Compound & System & Method & Remark & Mean length of the bonds involved in the stretch [angstrom] & Cartesian spring constant between the bonded atoms along the internuclear axis [eV/Å²] \\
\hline
amorphous SiO2 with 4.1 OH per nm² & band of the O-H stretch of OH bonded to Hf (the lower in wavenumber of 2 such; one mode per cell) at the reacting site before the step O-H* + O-Hf(OH)3* → (O)2Hf(OH)2* + H2O (earlier: HfCl4 binds at O-H and loses Cl as HCl, then H2O replaces the grafted group's Cl with OH, releasing HCl (three times)), 1.5 nm² cell & r2SCAN+rVV10 & one small patch, and a learned potential made the glass & 0.961 & 50.3 \\